Calculated properties

Compound  Symmetry  Method  Result
SbNS  P21/c  r2SCAN+rVV10  elastic constant C11 10.7 GPa; elastic constant C12 6.5 GPa; elastic constant C13 9.5 GPa; elastic constant C22 16.4 GPa; elastic constant C23 8.4 GPa; elastic constant C33 13.2 GPa
AgNi2AuO4  P-6m2, no. 187  r2SCAN+U  unscreened intraband plasma energy 3.39 eV; unscreened plasma energy (minimum over polarisation directions) 2.36 eV; first (lowest) plasmon energy 1.51 eV; transparency window width above the plasmon energy 0.00 eV; absorptance averaged over the solar spectrum in the opaque limit 61 %; T_lum (film thickness 10 nm) 70 %
Sr2La4P3O2  I4/mmm  r2SCAN+rVV10  La quadrupolar coupling magnitude 65.3 MHz; highest nuclear quadrupole resonance frequency of lanthanum 13.8 MHz; electric field gradient Vzz at O 0.05 ×10²¹ V/m²; (Vxx − Vyy)/Vzz at the O site 0.00; O quadrupolar coupling magnitude 0.034 MHz; highest nuclear quadrupole resonance frequency of oxygen 0.010 MHz
delta-ZrH2  Fm-3m, no. 225  r2SCAN  ε2 at 3 eV excluding the intraband (Drude) term 9.6; ε2 at 5 eV excluding the intraband (Drude) term 9.2
C20H12Br5I  P-1, no. 2  r2SCAN+rVV10  closest C–H contact distance 1.08 Å; C–C nearest-neighbor distance 1.38 Å; closest C–Br contact distance 1.90 Å; closest C–I contact distance 2.10 Å
Sr2RhPd3Bi4  P-4m2, no. 115  r2SCAN+rVV10  theoretical Eg^SOC 0.00 eV
MgCu  R-3m, no. 166  r2SCAN  enthalpy of formation -0.06 eV per atom
BaY2ZnS5  I4/mcm  r2SCAN  elastic constant C11 112 GPa; elastic constant C12 55.4 GPa; elastic constant C13 42.6 GPa; elastic constant C33 140 GPa; elastic constant C44 39.6 GPa; elastic constant C66 43.2 GPa